{"formula": "conversion of adsorbed RuF₅ and adsorbed AlCl₂ into adsorbed RuF₄ and adsorbed AlCl₂F on Al/Ru-terminated RuAl(110)", "xc": "optB88-vdW//rev-vdW-DF2", "remark": "this method puts whole depositions too far uphill", "reaction energy with each species adsorbed separately [eV]": -1.74}
{"formula": "MnP-type NiSi (101) twin boundary with P in place of Si", "case": "boundary loaded with 1.98 solute atoms per nm²", "xc": "r²SCAN + Landauer transport", "remark": "this method missed its lab check on pure metals' clean boundaries; a lower structure may exist; may not be converged", "RA_doped − RA_clean [fΩ m²]": -0.070, "specific resistance [fΩ m²]": 1.60, "mean electron reflectance [%]": 50.1, "Landauer–Büttiker conductance per unit area [×10¹⁵ S/m²]": 0.3121}
{"formula": "supported 5-atom Ru cluster on hydroxylated m-HfO₂(1̄11) bearing 2.3 terminal and 2.3 bridging OH groups per square nanometre", "xc": "r²SCAN+rVV10", "remark": "this method missed its lab check; reactions weren't searched for, so a lower one may exist", "energy of the configuration with broken surface bonds relative to the lowest-energy intact one [eV]": -0.53}
{"formula": "bare Si(100)-p(2×2) surface with asymmetric dimers", "case": "one impact of a neutral 25 eV Kr atom, perpendicular impact, aimed 1.79 Å laterally from a surface Si at the very top and 0.84 Å from a deeper Si 1.4 Å beneath the top, 0 K slab, at the instant of greatest force on the projectile", "xc": "RPBE on r²SCAN geometries", "remark": "not checked against measurements; one trajectory, not a mean", "PE vs. resting slab + distant projectile [eV]": 8.08}